Calculated properties

CdZnSSe (space group Pmn2_1), Cl_{Se} defect, 1/8 substitution by HSE06 hybrid DFT (remark: doubtful: it includes the strain energy of another functional's geometry) => substitution energy 1.4 eV
paraelectric BaAl2O4, S_{O} defect (5-fold site), 1/24 substitution by DFT-LDA (remark: doubtful: it includes the strain energy of another functional's geometry) => substitution energy 4.1 eV